According to r2SCAN, Mg₆Pt₅Cu (P2/m, no. 10) has an elastic constant C11 of 221 GPa, an elastic constant C12 of 89.4 GPa, an elastic constant C13 of 60.2 GPa, an elastic constant C22 of 214 GPa, an elastic constant C23 of 80.6 GPa and an elastic constant C33 of 223 GPa.
According to r2SCAN, CoCr₂Se₃S (Cm, no. 8) has an elastic constant C11 of 105 GPa, an elastic constant C12 of 27.0 GPa, an elastic constant C13 of 39.5 GPa, an elastic constant C22 of 145 GPa, an elastic constant C23 of 53.7 GPa and an elastic constant C33 of 130 GPa.
According to r2SCAN, VMoMn4 (C2) has an elastic constant C11 of 213 GPa, an elastic constant C12 of 45.1 GPa, an elastic constant C13 of 43.1 GPa, an elastic constant C22 of 190 GPa, an elastic constant C23 of 44.3 GPa and an elastic constant C33 of 202 GPa.
At the r2SCAN level, Cr4AlB6 (Cmmm) shows an elastic constant C11 of 561 GPa, an elastic constant C12 of 105 GPa, an elastic constant C13 of 85.8 GPa, an elastic constant C22 of 523 GPa, an elastic constant C23 of 93.7 GPa and an elastic constant C33 of 433 GPa.